DFT results

At the LDA level, the neutral O vacancy (V_O) (site 2 of 3) in SnPbO₃ (space group C2/c) (40-atom supercell, referenced to the pure elements) (remark: doubtful: it includes the strain energy of another functional's geometry) shows an E_form of 3.88 eV.
According to MACE-MPA-0 (machine-learned potential), the neutral Ge vacancy (V_Ge) (site 4 of 5) in SnGe₅ (space group P2₁) (24-site supercell, μ_Sn at the Sn-rich limit) has an E_form of 1.44 eV.
According to TM, the neutral W vacancy (V_W) in Fe₄MnW (space group F4̄3m) (24-atom supercell, referenced to the pure elements) (remark: doubtful: it includes the strain energy of another functional's geometry) has an E_form of 4.36 eV.
At the SG4 level, neutral antisite W on the Pt sublattice (W_Pt) (next to 9 Pt and 3 W) in Pt₅W (space group R32) (24-site supercell, μ_Pt at the Pt-rich limit) (remark: doubtful: it includes the strain energy of another functional's geometry) shows an E_form of 1.40 eV.
At the r²SCAN+rVV10 level, a neutral N interstitial (Nᵢ) in Sn₃NiPd₁₂ (space group P4/mmm) (32-atom supercell, referenced to the pure elements) shows an E_form of 0.66 eV.
According to r2SCAN, a neutral O interstitial (Oᵢ) in NaRbSe (space group P4/nmm) (24-atom supercell, referenced to the pure elements) has an E_form of -0.99 eV.
At the BEEF-vdW level, a neutral In vacancy (next to 3 As and 1 Sb) in In3AlAs3Sb (space group Pmm2) (32-atom cell, from the pure elements) (remark: doubtful: it includes the strain energy of another functional's geometry) shows an E_form of 2.35 eV.
According to r²SCAN+SOC, neutral antisite Pt on the B sublattice (Pt_B) in Pt₃CaB (space group P6̄m2) (30-atom supercell, referenced to the pure elements) (remark: doubtful: it includes the strain energy of another functional's geometry) has an E_form of 2.21 eV.
According to PBEsol, the neutral Na vacancy (V_Na) in FeNa₂Se₂ (space group Ibam) (30-atom supercell, referenced to the pure elements) (remark: not the ground state) has an E_form of 1.80 eV.
According to r²SCAN+rVV10, a neutral Cu-on-Zn antisite (5-fold site) in Ca2Cu4Zn3Al (space group P-4m2) (30-atom cell, from the pure elements) has an E_form of 0.44 eV.
According to MS-PBEl, the neutral Zn vacancy (V_Zn) (site 2 of 2) in ZnHgMgS₃ (space group P3m1) (48-atom supercell, referenced to the pure elements) (remark: doubtful: it includes the strain energy of another functional's geometry) has an E_form of 3.69 eV.
According to HSE06, neutral antisite Ag on the In sublattice (Ag_In) (site 3 of 5) in SnIn₅Ag₃ (space group Cm) (27-atom supercell, referenced to the pure elements) (remark: doubtful: it includes the strain energy of another functional's geometry) has an E_form of 0.01 eV.
According to HSE06, the neutral Mo vacancy (V_Mo) (site 3 of 3) in Mo₇Ti (space group R3̄m) (32-site supercell, μ_Ti at the Ti-rich limit) (remark: doubtful: it includes the strain energy of another functional's geometry) has an E_form of 4.43 eV.
At the WC level, the neutral N vacancy (V_N) (site 2 of 2) in AgNaN₂O₄ (space group Fdd2) (32-atom supercell, referenced to the pure elements) (remark: doubtful: it includes the strain energy of another functional's geometry) shows an E_form of 1.57 eV.
At the SCAN+rVV10 level, the neutral In vacancy (V_In) (site 4 of 6) in In₆P₅Sb (space group P3m1) (36-atom supercell, referenced to the pure elements) (remark: doubtful: it includes the strain energy of another functional's geometry) shows an E_form of 4.31 eV.
According to r²SCAN+D3(BJ), a neutral P vacancy (site 5 of 5) in In2Ga6P7As (space group Cm) (32-atom cell, from the pure elements) has an E_form of 3.15 eV.
At the r²SCAN+SOC level, the neutral Hg vacancy (V_Hg) in Hg₂Rh (space group P4/mmm) (24-site supercell, μ_Rh at the Rh-rich limit) shows an E_form of 1.80 eV.
At the r²SCAN+D3(BJ) level, the neutral Nb vacancy (V_Nb) (4-fold site) in W₂Nb₂S₇Te (space group P1) (24-atom supercell, referenced to the pure elements) shows an E_form of 4.66 eV.
According to PET-OMat-S+D3(BJ) (machine-learned potential), a neutral Li interstitial (Liᵢ) in Cd₃Mg₂Se₂Te₃ (space group Cm) (30-atom supercell, referenced to the pure elements) has an E_form of -0.47 eV.
According to PET-OMat-S (machine-learned potential), a neutral S self-interstitial (Sᵢ) in CuLaBaS₂Se (space group Cmcm) (36-atom supercell, referenced to the pure elements) has an E_form of 0.59 eV.
At the LDA level, neutral antisite Ag on the Cd sublattice (Ag_Cd) in CdAgKS₂ (space group P2/c) (30-atom supercell, referenced to the pure elements) (remark: doubtful: it includes the strain energy of another functional's geometry) shows an E_form of 1.53 eV.
According to rVV10, neutral antisite Hf on the Zr sublattice (Hf_Zr) (site 2 of 4) in Zr₄HfSe₇Te₃ (space group P3m1) (45-atom supercell, referenced to the pure elements) has an E_form of 0.19 eV.
According to r2SCAN, neutral antisite Ga on the As sublattice (Ga_As) (site 3 of 4) in Ga₅InP₂As₄ (space group Pmm2) (24-atom supercell, referenced to the pure elements) has an E_form of 1.85 eV.
At the PET-OMat-S (machine-learned potential) level, the neutral C vacancy (V_C) (next to 4 Nb and 2 Ta) in NbTaHfC₃ (space group P4mm) (48-atom supercell, referenced to the pure elements) shows an E_form of 0.08 eV.
According to PET-OMAD-S (machine-learned potential), a neutral In self-interstitial (Inᵢ) in InCu₆O₈Cl (space group Fm3̄m) (32-atom supercell, referenced to the pure elements) has an E_form of -0.01 eV.
According to PET-OMAD-S (machine-learned potential), the neutral Mg vacancy (V_Mg) in YLa₂MgO (space group P4/mmm) (40-atom supercell, referenced to the pure elements) has an E_form of 1.64 eV.
According to HSE06, the neutral K vacancy (V_K) in Pb₂In₂KCs (space group P4mm) (24-atom supercell, referenced to the pure elements) (remark: doubtful: it includes the strain energy of another functional's geometry) has an E_form of 1.17 eV.
At the PBEsol level, a neutral Ir vacancy (site 2 of 3) in Ca2Ir4ZnGa3 (space group P-4m2) (40-atom cell, from the pure elements) shows an E_form of 1.23 eV.
According to HSE06, a neutral Co-on-Sc antisite in ScCo4Zn (space group F-43m) (24-atom cell, from the pure elements) (remark: doubtful: it includes the strain energy of another functional's geometry) has an E_form of 0.86 eV.
At the TM level, neutral antisite As on the Al sublattice (As_Al) (next to 2 As and 2 Sb) in Al₃InAs₃Sb (space group C2) (48-atom supercell, referenced to the pure elements) (remark: doubtful: it includes the strain energy of another functional's geometry) shows an E_form of 1.78 eV.
At the LDA level, neutral antisite Y on the In sublattice (Y_In) (site 3 of 3) in In₈AuY₂ (space group Cmmm) (33-atom supercell, referenced to the pure elements) (remark: doubtful: it includes the strain energy of another functional's geometry) shows an E_form of -0.61 eV.
At the r2SCAN level, neutral antisite Gd on the Cu sublattice (Gd_Cu) in Cu₂GdO₄ (space group I4₁/a) (28-atom supercell, referenced to the pure elements) shows an E_form of -4.99 eV.